[r²SCAN on HSE06 geometries] diamond cubic silicon, pair made of a substitutional Au atom and a substitutional C atom (AuSi–CSi), charge 0, spin 1/2, about Cs symmetry, nucleus: Au with 1 C at 2.23 Å and 3 Si at 2.47 to 2.52 Å, part of the defect, 2.52 Å from the atom with the most spin: net spin on the atom (in its Voronoi cell) = 0.169 electrons